r²SCAN predicts that tetragonal AsErOZn (P4/nmm, No. 129) (temp. 600 K) has a 50% thermal conductivity accumulation frequency of 61 cm⁻¹ and a 90% thermal conductivity accumulation frequency of 411 cm⁻¹.